Task: estimate the LAK + Landauer transport result for Ti solutes at the coherent Σ3 (112) twin, tilt axis [11̄0], in bcc Mo (taking the place of molybdenum atoms, 1.37 solute atoms per square nanometre) (remark: the same calculation in r2SCAN missed its lab check on pure metals' clean boundaries; the solute hardly binds there; the solute's site lies off the boundary plane; may not be converged).
Answer: specific resistance added to the clean boundary's 0.060 fΩ m², specific resistance 0.736 fΩ m², mean electron reflection probability 45.9 % and Landauer conductance per area 0.6235 ×10¹⁵ S/m²

Task: estimate the ωB97M-V//ωB97X-D3(BJ) result for gaseous HfBr(NMe2)3 (name: bromotris(dimethylamido)hafnium) (remark: the ion is at best metastable).
Answer: Hf 5d share of the extra electron's orbital in the relaxed anion 62 %, Hf 6s share of the extra electron's orbital in the relaxed anion 23 %, share of the extra electron's orbital in the relaxed anion that lies outside the free atoms' occupied shells 5 % and root-mean-square radius of the extra electron's orbital in the relaxed anion 2.0 Å

Task: estimate the PBEsol result for wurtzite AlN co-doped with Zn (12.5% of cation sites) and Ge (12.5% of cation sites) (no applied stress, one SQS realization with cell contents Al₃₆Zn₆Ge₆N₄₈, uniformly poled (one domain)) (remark: not checked against measurements).
Answer: elastic constant C11 352 GPa, elastic constant C12 131 GPa, elastic constant C13 102 GPa, elastic constant C33 351 GPa and elastic constant C44 98 GPa

Task: estimate the r2SCAN+rVV10 result for wurtzite Al₀.₇₅Sc₀.₂₅N containing 8.33 at.% boron relative to total cations ((0001) film, 0% epitaxial strain, one Al₃₂Sc₁₂B₄N₄₈ SQS supercell) (remark: not checked against measurements).
Answer: static permittivity perpendicular to c (at fixed strain) 9.71 and static permittivity along c (at fixed strain) 12.14

Q: What does B3LYP-D4/C-PCM with no outer waters give for aqueous [MoF7]⁻ (capped octahedral, singlet)?
A: The highest harmonic wavenumber is 661 cm-1.

Task: estimate the r2SCAN ΔSCF on r2SCAN+rVV10 geometries result for a surface O atom (bonded to H and Hf, and to Si of the adsorbate; 0.3 Å above the adsorbate-free surface's top heavy atom) beside intact adsorbed SiCl4 on OH-terminated m-HfO₂(1̄11) (terminal OH: 2.3 nm⁻², bridging OH: 2.3 nm⁻²) (at a coverage of 0.76/nm²) (remark: its lab check passed, but had no case like this; at best metastable, as a reacted form is lower).
Answer: core-level O 1s binding energy (from the vacuum level of the adsorbate-free surface, calibrated to one measured line) 538.26 eV, core-level O 1s binding-energy shift (relative to the substrate's own line) 3.06 eV, initial-state part of the O 1s shift (relative to the substrate's own line) 1.85 eV and final-state (screening) part of the O 1s shift (relative to the substrate's own line) 1.21 eV

Q: What does PBEsol give for 1L α-In₂Se₃ (at +1% biaxial strain, in a form with sixfold metals and the middle anion moved towards a lower metal, on the polar form's lattice) (remark: not checked against measurements)?
A: The energy relative to the polar form is 27.17 meV per 5-atom cell.

Q: What does HSE06 on r2SCAN geometries give for an O atom (neighbours Ga at 1.82 Å (which has 3 O), Ga at 1.84 Å (4 O); 2.78 Å from the defect) at an O vacancy (charge 0; the missing O was bonded to 1 In and 2 Ga; nearest metals Ga at 1.6 Å, Ga at 1.7 Å, In at 2.0 Å, Ga at 3.0 Å and Ga at 3.3 Å) in amorphous InGaZnO_x (In/Ga/Zn molar ratio 1/4/1) (remark: such values missed their lab check; a learned potential made the glass)?
A: The quadrupole coupling C_Q of ¹⁷O is 5.58 MHz and the field-gradient asymmetry η is 0.24.

Task: estimate the r2SCAN+rVV10 result for the band of the O-H stretch of weakly hydrogen-bonded OH bonded to Si (2 modes per cell) at the reacting site before the step O-H* + HfCp(NMe2)3 → O-Hf(C5H5)(NMe2)2* + HNMe2 on α-cristobalite SiO2(101) with 4.9 single silanols per nm² (1.6 nm² cell) (remark: not checked against measurements).
Answer: infrared intensity (per cell, field normal to the surface) 36 km/mol

Q: What does RPBE give for CrB-type yttrium monosilicide?
A: The lattice constant a is 4.3102 Å, the lattice constant b is 10.6399 Å and the lattice constant c is 3.8672 Å.
As measured, YSi (Cmcm) has a = 4.25 Å (on the paper's own axes).

Q: What does rev-vdW-DF2 give for the reaction Ni(dmap)2(g) + 3 SiH2Cl2(g) → NiSi2(s) + CH3N(CH3)CH2C(CH3)O(g) + CH3NCH2(g) + SiCl2(g) + 3/2 C2H2(g) + 5/2 H2(g) + 4 HCl(g) + H2O(g) (dmap: 1-dimethylamino-2-propoxide) (remark: this method missed its lab check, putting depositions too far uphill)?
A: The electronic reaction energy is 8.60 eV, the reaction free energy with each gas at 1 bar (200 °C) is 1.91 eV, the reaction free energy with each gas at 1 bar (300 °C) is 0.69 eV and the reaction free energy with each gas at 1 bar (400 °C) is -0.54 eV.

Q: What does DD-PBE0 on HSE06 geometries give for C on Si's site next to a vacancy of Si in 4H-SiC (P63mc) (4H polytype, charge -2, spin 1, on the hexagonal site of Si and the quasi-cubic site of Si, about C1 symmetry, nucleus: Si with 4 C at 1.87 to 1.91 Å, 1.89 Å from the atom with the most spin, mean of 2 alike)?
A: The net spin on the atom (in its Voronoi cell) is 0.009 electrons.

Task: estimate the r2SCAN result for the Au–H complex (Au_Si–Hᵢ) in diamond cubic silicon (#227) (total magnetic moment 1 μB for q = -1 and 0 μB for q = -2) (remark: one charge would lose its carrier to a band; such energies were too low in their lab check).
Answer: vertical emission energy if radiative (hole capture at charge -2) 0.73 eV

Q: What does LAK with a full core hole on r2SCAN geometries give for the O atom (of those within 4 Å) whose 1s level changes most at an O vacancy (charge 0) in amorphous InGaZnO4 (remark: such values missed their lab check; a learned potential made the glass; some sites may ionize in a larger cell; some sites include a lasting rearrangement of the glass)?
A: The shift of the onset of the O K-edge absorption (relative to the same atom without the defect, highest of 64 sites) is 0.45 eV, the scatter (1σ) of the shift of the onset of the O K-edge absorption (over 64 sites) is 0.35 eV, the shift of the onset of the O K-edge absorption (relative to the same atom without the defect, mean over the 3 sites where it's bonded to 2 Ga and 1 Zn) is -0.27 eV, the shift of the onset of the O K-edge absorption (relative to the same atom without the defect, mean over the 6 sites where it's bonded to 1 Ga and 2 Zn) is -0.16 eV, the shift of the onset of the O K-edge absorption (relative to the same atom without the defect, mean over the 6 sites where it's bonded to 2 In and 1 Ga) is -0.25 eV and the shift of the onset of the O K-edge absorption (relative to the same atom without the defect, mean over the 8 sites where it's bonded to 2 In, 1 Ga and 1 Zn) is -0.31 eV.

Q: What does r2SCAN+rVV10 on rescaled rev-vdW-DF2 geometries give for C in place of one Si atom 2.5 Å below the Ni/Si-terminated NiSi(111) surface (axes b < a < c) (remark: the same calculation in rev-vdW-DF2 missed its lab check on pure metals; metastable, as a structure with a displaced host atom lies lower)?
A: The substitution energy (C taken from gaseous CH4 minus 2 H2, Si returned to solid Si) is 4.34 eV and the segregation energy (from the like site 4.9 Å deep, negative if this site is favored) is -0.16 eV.

Q: What does ωB97M-V//r2SCAN+rVV10 give for the reaction Ga(CH3)3(g) + H* → Ga(CH3)2* + CH4(g) (exchange with a surface group; the molecule's C atom bonds to the surface group's H atom, and the rest of the molecule stays on the surface) at a surface P atom on H-passivated In₀.₅Ga₀.₅P(001) with a 2×2 reconstruction (one H atom per surface dimer, 1.28 nm² supercell) (remark: not checked against measurements; one random arrangement of the alloy)?
A: The activation barrier (from the adsorbed state) is 1.29 eV, the transition-state energy (relative to the separated reactants) is 0.29 eV, the reverse barrier (from the adsorbed products) is 1.54 eV and the overall barrier (largest rise from any state to a later one, desorption included) is 1.29 eV.